* HfZr₃O [Pm-3m]: DFT (LDA) electronic DOS in a window of about ±0.2 eV centered on the Fermi energy 0.744 states/eV per atom, isotropic shear modulus μ (Hill approximation) 72.39 GPa, Young's modulus (Voigt–Reuss–Hill average) 186.9 GPa, stiffness matrix element C11 227.6 GPa, stiffness matrix element C12 110.0 GPa, stiffness matrix element C44 83.19 GPa
* CdO [Fm-3m], -0.75% biaxial strain in the (110) plane: rev-vdW-DF2 electronic DOS in a window of about ±0.2 eV centered on the Fermi energy 0.241 states/eV per atom, average v_F 2.249 10⁵ m/s, E_strained − E_unstrained 0.896 meV atom⁻¹, average of the two in-plane principal stresses (tension taken as positive) -1.449 GPa
* Ni₂In₂Ge [P-3m1]: MS2 electronic DOS in a window of about ±0.2 eV centered on the Fermi energy 0.350 states/eV per atom
* Ti3Mn [Immm], at 6 GPa: BEEF-vdW electronic DOS in a window of about ±0.2 eV centered on the Fermi energy 0.970 states/eV per atom, average v_F 2.709 10⁵ m/s